Computed values

[HSE06 on r2SCAN geometries] InGaZnO4 (amorphous, low density, 5.53 g/cm³), O atom (bonded to 3 In and 1 Ga; to 2 In and 2 Ga without the defect; 3.97 Å from the defect) at interstitial H (charge +1; as a hydroxyl; nearest metals In at 2.6 Å, In at 2.7 Å, Zn at 2.8 Å, Zn at 3.0 Å and In at 3.1 Å) (remark: such values missed their lab check; a learned potential made the glass): ¹⁷O NMR quadrupolar coupling parameter C_Q = 2.84 MHz